First-principles data

compound & case & functional & remark & interaction potential at an internuclear distance of 1.1 Å [eV] & interaction potential at an internuclear distance of 1.2 Å [eV] & interaction potential at an internuclear distance of 1.3 Å [eV] & interaction potential at an internuclear distance of 1.4 Å [eV] & interaction potential at an internuclear distance of 1.5 Å [eV] & interaction potential at an internuclear distance of 1.6 Å [eV] \\
\hline
krypton–hafnium neutral-atom pair in isolation & lowest-lying state found, measured from the free-atom dissociation limit & scalar-relativistic ωB97M-V & not checked against measurements; lacks spin-orbit coupling, which matters here & 143.6 & 96.35 & 65.07 & 44.56 & 30.81 & 21.44 \\